HSEsol run on Pd2Ni3In2 (C2/m), +4.5% shear strain between [100] and [010] finished: density of states within about 0.2 eV of the Fermi level = 0.378 states/eV per atom, energy relative to the unstrained cell = 5.586 meV/atom, shear stress = 2.977 GPa
HSE06 run on Ni2AuIn4 (R-3m) (remark: doubtful: it includes the strain energy of another functional's geometry) finished: energy of formation = -0.17 eV per atom